{"formula": "K2Cu2SSe", "sg": "Amm2", "xc": "r2SCAN+D3(BJ)-ATM", "heat of formation [eV per atom]": -0.84}
{"formula": "Zr2Nb2Pd", "sg": "I4/mmm, no. 139", "xc": "PET-OMAD-S (machine-learned potential)", "heat of formation [eV per atom]": -0.31}